Simulation summary

1. polar orthorhombic (Pca21) HfO2 with Sr on 6.25% of the cation sites and Nb on 12.5% of the cation sites, stress-free, one quasi-random Hf26Nb4Sr2O64 cell, uniform polarization reversal with the polar and spacer layers swapping roles: DFT-PBEsol (remark: the same calculation in r2SCAN+rVV10 missed its lab check; real films switch at far lower fields) ideal coercive field from the steepest point of the switching energy profile, forward 9.4 MV/cm, homogeneous-switching coercive field from the path's steepest slope, backward 8.3 MV/cm